Computed values

| Compound | Symmetry | System | Method | Work function [eV] |
|---|---|---|---|---|
| VNi2Be | P4/mmm | (101) surface, no spin | r²SCAN | 4.67 |
| PtAg2 | Immm | (051) surface | r2SCAN+rVV10 | 4.79 |
| Sc₄SiS₂ | Cmcm, #63 | (011)-oriented surface | r²SCAN | 2.73 |
| Ac₃P₂S | Immm, #71 | (001)-oriented surface | r2SCAN+rVV10 | 1.97 |